clean GaN(10-10) surface with an adsorbed Cu_5 cluster, lowest-energy structure found, unreacted with the surface; r2SCAN+rVV10 (remark: this method missed its lab check); island binding energy per atom with respect to well-separated adatoms (> 0 if bound): 0.68 eV; ΔE for detaching one adatom to infinite separation on the surface: 1.01 eV; formation energy per atom relative to the bulk metal: 0.92 eV; mean adsorption energy per atom relative to free atoms (positive = exothermic): 3.22 eV; energy to split into supported clusters of 3 and 2 atoms: 1.03 eV
cluster of 2 In atoms on adsorbate-free tetragonal W2N(001) isostructural with β-Mo2N, lowest-energy structure found, unreacted with the surface; r2SCAN+rVV10 (remark: this method missed its lab check; the slab's magnetism may be an artefact; the surface is metastable, as it has a lower form); island binding energy per atom with respect to well-separated adatoms (> 0 if bound): -0.11 eV; ΔE for detaching one adatom to infinite separation on the surface: -0.22 eV; mean adsorption energy per atom relative to free atoms (positive = exothermic): 3.40 eV